(110)Si/SiO₂ structure, Si atom (bonded to 3 O at 1.60 to 1.64 Å and 1 Si at 2.42 Å; 1.2 Å from the defect's centre; 1.8 Å into the amorphous SiO2 from the interface) at an O vacancy (charge 0; 0.6 Å into the amorphous SiO2 from the interface) in a stack / HSE06 ΔSCF (remark: atoms' shifts narrowly missed their lab check; one small model of the interface; the frozen core made Si's shifts 12% too large in test molecules; includes this model's interface dipole) / silicon 2p core-electron binding energy relative to its average inside the Si with the defect absent 2.60 eV